DFT results

scalar-relativistic r²SCAN predicts that a two-atom system of uncharged F and Te in free space (lowest-energy electronic solution found, classical scattering integral over the repulsive part of the pair potential, energy as ECM) (remark: not checked against measurements) has a momentum-transfer cross section (at 100 eV) of 3.24 Å², a momentum-transfer cross section (at 300 eV) of 1.98 Å², a momentum-transfer cross section (at 1000 eV) of 0.967 Å² and a momentum-transfer cross section (at 3000 eV) of 0.450 Å². r²SCAN+rVV10//rev-vdW-DF2 gives the reaction Al(CH3CH(CH2)CH3)3* → Al(CH3CH(CH2)CH3)2* + CH3CH(CH2)CH3* on Al/Ni-terminated NiAl(110) precovered with 12.2 Al per nm² (supercell area of 1.64 nm²) (remark: the same calculation in rev-vdW-DF2 missed its lab check on clean surfaces' barriers) an activation barrier from the adsorbed reactant of 0.04 eV, an energy of the transition state relative to the gas-phase reactant of -1.22 eV and an energy of the transition state less that on the clean surface, both relative to the gas of 0.11 eV. rev-vdW-DF2 predicts that Cl in place of one Ir atom 4.6 Å below the stepped Ir(211) surface has a height of Cl above the clean surface's top atoms of -4.06 Å, a displacement of Cl from the lattice site of 0.54 Å, a distance from Cl to the nearest Ir of 2.35 Å, a Bader charge of Cl of -0.26 e and a largest displacement of a host atom of 0.09 Å. ωB97M-V//r²SCAN+rVV10 predicts that the reaction O-AlMe(OiPr)* + O → O-Al(OiPr)(CH2)* + OH (hydrogen abstraction by a radical; following O-H* + AlMe2(OiPr) → O-AlMe(OiPr)* + CH4; the grafted Al is bonded to one O and one OH of the surface) on α-cristobalite SiO2(101) surface with a single-silanol density of 4.9 nm⁻² (1.63 nm² supercell) (remark: not checked against measurements) has an adsorption energy before reaction (negative if bound) of -0.02 eV, a reaction energy (from the separated reactants to the separated products) of -0.02 eV, a reaction energy (from the separated reactants to the adsorbed products, before desorption) of -0.18 eV and a desorption energy of the gaseous product of 0.16 eV. detailed balance with unit sticking on optB88-vdW//rev-vdW-DF2 gives SiCl2I2/C54-TiSi2(111) (Si-terminated) (remark: the same calculation in rev-vdW-DF2 missed its lab check on binding energies) a log10 of the desorption rate constant in s⁻¹ (200 °C) of 10.5, a log10 of the desorption rate constant in s⁻¹ (300 °C) of 11.6 and a log10 of the desorption rate constant in s⁻¹ (400 °C) of 12.3. ωB97M-V//ωB97X-D3(BJ) predicts that the gas-phase dissociative electron attachment e⁻ + SiCl2(OSiMe3) → SiCl(OSiMe3) + Cl⁻ (remark: not checked against measurements) has a thermochemical threshold energy at 0 K of -0.94 eV. HSE06 ΔSCF predicts that an O atom (bonded to 2 Hf at 1.92 to 1.94 Å with an angle of 154°; 0.6 Å into the monoclinic HfO2 from the interface) in a stack of m-HfO2(001) on a-SiO2 (remark: atoms' shifts narrowly missed their lab check; one small model of the interface) has a core-level O 1s binding-energy shift (relative to the mean line inside the monoclinic HfO2) of -0.71 eV. DFT-r2SCAN gives wurtzite-type AlN with calcium substituted on 16.7% and zirconium on 16.7% of the cation sites ((0001)-oriented film at -2% biaxial strain, single Al32Ca8Zr8N48 special quasirandom structure, monodomain) (remark: not checked against measurements) a piezoelectric constant e33 of 1.27 C/m², a piezoelectric constant e31 of -0.86 C/m², a piezoelectric constant e15 of -0.49 C/m² and a piezoelectric constant e31,f of a clamped film of -1.45 C/m². one-shot HSE06 on r²SCAN+rVV10 orbitals and geometries gives a free-standing (112) slab of tetragonal (P42/nmc) HfO2 with 8 cation layers ((a, b, c) = (3.6, 3.6, 5.2) Å for indexing, bare slab in a (1 × 2) simulation cell) (remark: not checked against measurements) an energy of the crystal that it was cut from relative to the bulk monoclinic (P21/c) phase of 155.5 meV per cation. DFT-r2SCAN gives a-InGaZnO (In:Ga:Zn = 2:3:1) with one O atom replaced by N (at an O position whose bonds measured 1.85 and 2.02 Å to Ga and 2.09 Å to In before the defect was introduced) (remark: a learned potential made the glass; not checked against measurements, and a related check on crystals missed; a single hole may be bound too weakly; one site in one model; includes a lasting rearrangement of the glass) a transition level below conduction band (0/-1) of 0.42 eV and a transition level above valence band (0/-1) of 1.17 eV. transition-state theory on HSE06-D3(BJ)//r²SCAN+rVV10 predicts that the etch step *In + *PH2 + HCl(g) → *In-Cl + PH3(g) (HCl turning PH2 into PH3; once the site has reacted with 2 HCl) on (110)-oriented InP with a clean surface (1.47 nm² supercell) (remark: not checked against measurements; a higher saddle may lie on the way; the barrier may be largely the molecule's release from another site; the reference surface relaxed to a lower form) has a log10 of the rate of crossing the barrier in s⁻¹ (from the gas at 1 Torr, per free site, 250 °C) of 2.3, a log10 of the rate of crossing the barrier in s⁻¹ (from the gas at 1 Torr, per free site, 600 °C) of 2.3, a log10 of the rate constant of crossing the barrier in s⁻¹ (from the adsorbed state, 25 °C) of 1.1, a log10 of the rate constant of crossing the barrier in s⁻¹ (from the adsorbed state, 250 °C) of 6.3 and a log10 of the rate constant of crossing the barrier in s⁻¹ (from the adsorbed state, 600 °C) of 9.0. LAK on r²SCAN geometries gives a Zn atom (bonded to 3 O and 1 H; to 4 O without the defect; 1.84 Å from the defect) at an O vacancy holding two H (charge 0; as two H on metals; the missing O was bonded to 1 Ga and 3 Zn; nearest metals Ga at 1.9 Å, Zn at 2.0 Å, Zn at 2.0 Å, Zn at 2.3 Å and Ga at 3.4 Å) in amorphous In-Ga-Zn-O (In:Ga:Zn = 1:3:6) (remark: such values missed their lab check; a learned potential made the glass; the sign means little, as η is near 1) a quadrupole coupling C_Q of ⁶⁷Zn of -24.1 MHz.